Calculated properties

At the r²SCAN level, BaSnO3 (P63/mmc) shows a net magnetization of 0.00 Bohr magnetons per atom.

At the r²SCAN level, ScPtAu8 (P4/m) shows a ΔH_f of -0.27 eV/atom.